Within r2SCAN meta-GGA, one impact of a neutral 50 eV Ar atom on rearranged form of amorphous Si3N4 with NH2 and NH (incident at 55° from the normal, on a line that passes 1.34 Å from H 2.4 Å below the top and 1.36 Å from N 3.0 Å below the top, slab at 0 K) (remark: not checked against measurements; one trajectory, not a mean; a learned potential made the glass) is found to have a post-impact energy of the relaxed slab and all species leaving it, kinetic energy excluded, with respect to the original slab and the isolated projectile of 1.92 eV. Within r2SCAN meta-GGA, one impact of a neutral 50 eV Ar atom on α-cristobalite SiO2(101) with 4.9 single silanols per nm² (incident along the normal, on a line that passes 0.60 Å from H 0.1 Å above the top and 1.31 Å from O 0.3 Å below the top, slab at 0 K) (remark: not checked against measurements; a longer run might end differently; the slab is thin for this impact; one trajectory, not a mean) is found to have a net energy change after the Ar impact: relaxed slab with the Ar plus whatever left it at rest, minus pristine slab plus free Ar of 6.67 eV. One impact of a neutral 25 eV Ne atom on bare monoclinic HfO2(-111) (incident along the normal, on a line that passes 0.80 Å from O 1.2 Å below the top and 1.59 Å from Hf 1.2 Å below the top, slab at 0 K) was studied in r2SCAN meta-GGA (remark: not checked against measurements; one trajectory, not a mean), where its net energy change after the Ne impact: relaxed slab with the Ne plus whatever left it at rest, minus pristine slab plus free Ne equals 2.40 eV. One impact of a neutral 25 eV F atom on adsorbate-free buckled-dimer Si(100)-p(2×2) surface (arriving at 90° to the surface plane, directed at a point 0.1 Å from the highest silicon atom, line of approach 0.10 Å from top Si and 1.82 Å from Si 1.4 Å down from the top, target at 0 K) was studied in PBEsol on r²SCAN geometries (remark: not checked against measurements; the pseudopotentials make the closest collision's repulsion too low; the slab is thin for this impact; an atom too slow to escape was removed all the same; not converged with the k-mesh; one trajectory, not a mean), where its post-impact energy of the relaxed slab and all species leaving it, kinetic energy excluded, with respect to the original slab and the isolated projectile equals 4.10 eV.